| Crystal | Space group | Case | Method | Average linear CTE (300–1200 K, MD with a universal MLIP) [ppm/°C] |
|---|---|---|---|---|
| As4Ba5Pd4 | Immm | temperature: 1200 | PET-MAD, by classical dynamics | 18.5 |
| GaTi2Zr | Cmcm | temperature: 1200 | PET-OMat, by classical dynamics | 10.4 |